formula; case; functional; remark; log10 of net reaction events per site per second at 150 °C, disregarding competing reactions; log10 of net reaction events per site per second at 250 °C, disregarding competing reactions; log10 of net reaction events per site per second at 350 °C, disregarding competing reactions
a-SiO₂ (4.1 OH/nm²); "reaction Mo(CO)6 → Mo(CO)5* + CO at a full inhibitor layer of bis(dimethylamino)dimethylsilane (bound by SiMe2(NMe2)2 + H* → SiC4H12N* + C2H7N; 2.1 per nm²), less one molecule per cell,, at a gas pressure of 10 Pa, in a 1.45 nm² simulation cell"; transition-state theory on ωB97M-V//r2SCAN+rVV10; "not checked against measurements; one patch of a glass that a learned potential made; the reference layer relaxed to a lower form; the slab has a lower form; with estimated vibrations"; -8.2; -6.6; -5.5